When the Ta-Ni compound Ta$_5$Ni (space group Cmmm) is calculated with PET-OMat-S (machine-learned potential), the isotropic shear modulus μ (Hill approximation) is 56.55 GPa, the isotropic Young's modulus in the Voigt–Reuss–Hill (VRH) scheme is 154.7 GPa, the structural energy difference relative to the P4/mmm form is 9.81 meV/atom, the VRH Poisson's ratio is 0.367, the polycrystalline P-wave velocity is 4.152 km/s and the speed of sound (shear waves, polycrystal) is 1.901 km/s. We ran r²SCAN+rVV10 on the gold manganese antimonide Au$_5$Mn$_2$Sb (space group I4/mmm) (remark: doubtful: it includes the strain energy of another functional's geometry) and found that its ΔE$_f$ is -0.13 eV/atom. We ran DFT-PBEsol on Mn2Fe3Co2 (space group I4mm) (remark: doubtful) and found that its ΔE$_f$ is 0.02 eV/atom. Measurements on Ca4Ti3O10 (orthorhombic, Pbca) find a formation enthalpy of -5671.8 kJ/mol (298 K). We ran AM05 on the calcium titanium oxide Ca$_4$Ti$_3$O$_{10}$ (space group I4/mmm) (remark: doubtful: it includes the strain energy of another functional's geometry) and found that its ΔE$_f$ is -3.22 eV/atom. When the tantalum chromium tungsten nitride Ta$_2$CrWN$_2$ (space group P2$_1$/m) is calculated with MS-PBEl (remark: doubtful: it includes the strain energy of another functional's geometry), the ΔE$_f$ is -0.63 eV/atom. When WMo$_3$S$_6$Se$_2$ (space group Imm2) (at 2 GPa) is calculated with rev-vdW-DF2, the atomic volume is 17.9 Å3/atom. When the Hf-Ta-W compound HfTa$_4$W$_5$ (space group P4/mmm) is calculated with PET-OMAD-S (machine-learned potential), the isotropic shear modulus μ (Hill approximation) is 53.38 GPa, the isotropic Young's modulus in the Voigt–Reuss–Hill (VRH) scheme is 147.8 GPa, the C$_{11}$ is 280.6 GPa, the C$_{12}$ is 182.7 GPa, the C$_{13}$ is 176.4 GPa and the C$_{33}$ is 279.9 GPa. We ran DFT-PBEsol on VNbWRu3 (space group P4mm) and found that its DOS within ~0.2 eV of E$_F$ is 0.977 states/eV per atom. We ran PET-OMat-S (machine-learned potential) on lead scandium tantalate (Pb$_2$ScTaO$_6$) (space group Pmm2) and found that its min. optical phonon freq. at Γ (imag. as negative) is -65.16 cm⁻¹. When the zinc indium aluminum oxide Zn$_4$InAlO$_7$ (space group P6$_3$/mmc) (-1.6% uniaxial strain along [1-100]) is calculated with MACE-MPA-0 (machine-learned potential), the strain energy is 1.327 meV/atom and the longitudinal stress in uniaxial tension (+) or compression (−) is -2.198 GPa. We ran GW (G0W0 from r²SCAN) on Pb2LaBiO6 (space group C2/m) (on the lattice of Ba2LaBiO6) and found that its calculated bandgap energy is 2.60 eV. When C$_6$H$_4$ClNO (space group P2$_1$) (at 1 GPa) is calculated with r²SCAN+D3(BJ), the cell length a is 6.596 Å, the b-axis length is 3.731 Å, the lattice constant c is 11.32 Å, the crystallographic density D$_x$ is 1.743 g/cm^3, the mean nearest-neighbour distance is 1.200 Å and the shortest center-to-vertex distance in the H coordination polyhedron is 1.078 Å. We ran DFT-PBEsol on Li3GaTe4 (space group I-42m) and found that its ΔE$_f$ is -0.47 eV/atom. We ran DFT-HSE06 on HfTi3O8 (space group Immm) (+1.6% uniaxial strain along [100], other dimensions held) and found that its electron band mass is 1.03 mₑ. We ran PET-OMat-S (machine-learned potential) on Au2GeSe3 (space group Imm2) and found that its atomic volume is 26.2 Å3/atom. We ran DFT-HSE06 on Sr2ZrNbO6 (space group C2/m) (remark: doubtful: a missing or small moment may come from starting with too little spin, or none) and found that its DOS within ~0.2 eV of E$_F$ is 0.210 states/eV per atom. When Ga$_2$TeSe$_2$ (space group P1) (+2.4% biaxial strain in the (001) plane) is calculated with SevenNet-l3i5+D3(BJ) (machine-learned potential), the strain energy is 6.862 meV/atom and the average in-plane normal stress (+ tensile, − compressive) is 1.617 GPa. We ran DFT-HSE06 on the Y-Co-Pt compound Y$_2$CoPt (space group P4/mmm) (on the lattice of Y2CoNi) and found that its calculated bandgap energy is 0.00 eV. We ran PET-OMat-S (machine-learned potential) on Nb3Ge2 (space group P4/mbm) and found that its ΔE$_f$ is -0.43 eV/atom. When the strontium silver silicide SrAg$_6$Si$_2$ (space group P4/mmm) is calculated with DFT-HSE06, the calculated bandgap energy is 0.00 eV. When the barium gallium vanadium oxide Ba$_2$GaVO$_6$ (space group Fm$\bar{3}$m) is calculated with mTASK (remark: doubtful), the hole effective mass (harmonic mean over directions) is 1.506 mₑ. We ran DFT-PBEsol on lithium iron(III) oxide (LiFeO$_2$) (space group I4$_1$/amd) (spins parallel) and found that its atomic volume is 8.1 Å3/atom. We ran DFT-HSE06 on GeZrO3 (space group Pm-3m) and found that its ΔE$_f$ is -2.08 eV/atom. When B2PSb (space group I-42d) is calculated with DFT-HSE06, the elastic Debye temperature θ$_D$ is 680.5 K.